Q: What does HSE06 give for an As dangling bond (back-bonded to two Ga) near the Al₂O₃/As-terminated GaAs(001) interface (0.7 Å into the GaAs from interface 1, the upper As-terminated (001) face of GaAs against Al2O3, total charge 0, reaction: among the atoms of As-H + HF, a step that breaks As-H and F-H and forms As-As and H-H) (remark: one path at one site in one model; not checked against measurements)?
A: The energy of the final state relative to the neutral passivated site alone and HF in the gas is -1.40 eV.